Computed values

When the point defect Sb(Si) in α-Si3N4 (P31c) (6c site, 4-fold coordinated by nitrogen, average site–N distance 1.74 Å) is calculated with r²SCAN, the shortest Sb–N bond length, q = -1 is 2.06 Å, the displacement of Sb from the lattice site in charge state -1 is 1.69 Å, the shortest Sb–N bond length, q = -2 is 2.07 Å, the displacement of Sb from the lattice site in charge state -2 is 1.72 Å, the shortest Sb–N bond length, q = -3 is 2.09 Å and the displacement of Sb from the lattice site in charge state -3 is 1.74 Å. When the point defect Sb(Ga) in GaAl7N8 (Cm) (atomically ordered alloy) is calculated with r²SCAN, the shortest Sb–N bond length, q = +1 is 2.08 Å, the displacement of Sb from the lattice site in charge state +1 is 0.04 Å, the shortest Sb–N bond length, q = 0 is 2.08 Å, the displacement of Sb from the lattice site in charge state 0 is 0.04 Å, the shortest Sb–N bond length, q = -1 is 2.12 Å and the displacement of Sb from the lattice site in charge state -1 is 0.24 Å.